Simulation summary

Crystal & Symmetry & System & Functional & Remark & Result \\
\hline
OH-terminated a-SiO2 with 2.8 HF/nm² adsorbed (rearranged structure) & - & removal of one surface atom as H2O(g), lateral cell area of 1.45 nm² & rev-vdW-DF2//r2SCAN+rVV10 & not checked against measurements; a rebuilt layer, which a real surface needn't reach; an upper bound; one patch of a glass that a learned potential made & removal energy (at the easiest site found, with any ligands taken from the surface) 0.67 eV \\
otherwise clean Ge(001)-2×1, strained by −3.0% in its plane & - & reaction SiH2Cl* → SiH2* + Cl* (decomposition of an adsorbed fragment; the group's Cl moves to a surface Ge atom that is three or more bonds from its site, and its Si atom bonds to a surface Ge atom that is two bonds from its site) at the two atoms of one dimer (Ge-SiH2Cl and Ge-Cl), 2.41 nm² cell & HSE06-D3(BJ)//r2SCAN+rVV10 & not checked against measurements; the reference surface relaxed to a lower form & reaction energy (to the product, at the best site found) -0.01 eV \\
amorphous In-Ga oxide (In:Ga = 1:2) & - & In atom (neighbours O at 2.08, 2.12, 2.19, 2.21, 2.21 and 2.45 Å; nearest metal Ga at 3.28 Å; 5.79 Å from the defect) at an O vacancy holding one H (charge 0; as H on metal; the missing O was bonded to 1 In and 2 Ga; nearest metals Ga at 1.7 Å, Ga at 1.9 Å, Ga at 3.0 Å, Ga at 3.2 Å and In at 3.3 Å) & LAK on r2SCAN geometries & not checked against measurements; a learned potential made the glass; it may ionize in a larger cell; the isotropic part lacks core polarization; this form is never the stable one in HSE06 & isotropic ¹¹⁵In hyperfine coupling 99.0 MHz; principal ¹¹⁵In hyperfine value (smallest in size) 97.0 MHz; principal ¹¹⁵In hyperfine value (middle in size) 98.0 MHz; principal ¹¹⁵In hyperfine value (largest in size) 102 MHz \\
cleavage of adsorbed RuO(chd) into surface-bound RuO and chd fragments on Ru(0001) & - & chd: 1,3-cyclohexadiene & optB88-vdW//rev-vdW-DF2 & the same calculation in rev-vdW-DF2 missed its lab check; an adsorbate's ring lies on the surface, and has nearly left its metal; the barrier may be too low, as DFT didn't follow the whole path & activation barrier from the adsorbed reactant 0.91 eV \\
single Ni adatom at a type-A step edge (square microfacet) of Au(111) & - & - & transition-state theory on r2SCAN+rVV10 & this method missed its lab check on barriers & rate per path of hopping on the terrace (25 °C) 4.2e+09 s⁻¹; rate per path of hopping on the terrace (100 °C) 1.4e+10 s⁻¹; rate per path of hopping on the terrace (250 °C) 5.6e+10 s⁻¹ \\
aqueous oxidation of the Ge-Si bond of Ge(OH)-Si at a corner of a ten-atom cage cut from silicon and capped with H, as on a (111) face, with Si elsewhere (a cluster model of SiGe) by H2O2 & - & 3 additional explicit water molecules, 1 M etchant, stepwise oxidation & ωB97M-V/C-PCM//B3LYP-D4 & this method missed its lab check & Gibbs energy of the reactant complex relative to the separated reactants (25 °C) 20.8 kJ/mol; Gibbs energy of the first transition state relative to the separated reactants (Si-O forms and 3 H transfers, 25 °C) 81.8 kJ/mol; Gibbs energy of the first intermediate relative to the separated reactants (with the bond whole, 25 °C) 69.0 kJ/mol; Gibbs energy of the second transition state relative to the separated reactants (Ge-Si breaks, 25 °C) 79.4 kJ/mol; Gibbs energy of the second intermediate relative to the separated reactants (with the bond broken and nothing in its place, 25 °C) 55.2 kJ/mol; Gibbs energy of the third transition state relative to the separated reactants (Ge-O forms, O-O breaks and 2 H transfers, 25 °C) 85.4 kJ/mol \\
reaction Ni(Me-amd)* → Ni* + Me-amd* on Si-terminated NiSi2(111) precovered with 5.2 Cl per nm² & - & 1.15 nm² cell, Me-amd: N,N'-dimethylacetamidinate & optB88-vdW//rev-vdW-DF2 & the same calculation in rev-vdW-DF2 missed its lab check on clean surfaces' barriers & activation barrier from the adsorbed reactant 1.50 eV; reverse activation barrier from the separately adsorbed products 1.56 eV \\
ScAl & Pm-3m & free-standing 1.18 nm thick (100) film, 7 atomic layers, both faces Al-terminated & PBEsol on rescaled r2SCAN geometries & - & density of states at the Fermi level 0.349 states/(eV atom) \\
O vacancy near the amorphous La2O3/amorphous HfO2 interface & - & interface 1, depth 4.3 Å into a-HfO2, 3 hafnium neighbors & HISS & one site in one model; a nearby site is lower; a lower state of another sort isn't counted; includes a wider rearrangement of the stack; a lower structure may be missing; the same calculation in HSE06 missed its lab check & effective correlation energy U (charge +1) 0.65 eV \\
amorphous ternary oxide containing gallium and zinc in a mole ratio of 1 to 2 & - & Zn atom (neighbours O at 1.90, 1.96 and 2.05 Å; H at 1.68 Å; nearest metal Zn at 2.79 Å; 1.68 Å from the defect) at an O vacancy holding two H (charge +2; as one H on metal and a hydroxyl; the missing O was bonded to 4 Zn; nearest metals Zn at 1.8 Å, Zn at 1.9 Å, Zn at 2.1 Å, Zn at 2.4 Å and Zn at 3.4 Å) & r²SCAN & not checked against measurements; a learned potential made the glass; without the cell's charged background, about 0.2 eV higher per unit of positive charge; with the core hole its sign may differ & initial-state Zn 1s binding-energy shift (relative to its element's mean in the defect-free film) 0.78 eV; initial-state Zn 1s binding-energy shift (relative to the same atom without the defect) 0.72 eV \\
interstitial Ir in amorphous Sc2O3 & - & EF − E_VBM = Eg/2 & HSE06 on r2SCAN geometries & not checked against measurements; a learned potential made the glass & most stable charge state 1 e \\
V_O + H near the interface of o-Hf0.5Zr0.5O2(100) on amorphous SiO2 & - & at a depth of 5.9 Å in orthorhombic Hf0.5Zr0.5O2, measured from interface 1 & r²SCAN & one site in one model; not checked against measurements & passivation reaction energy (negative if exothermic) exchanging atoms with H2 molecules (Fermi level at mid-gap of orthorhombic Hf0.5Zr0.5O2) -0.82 eV \\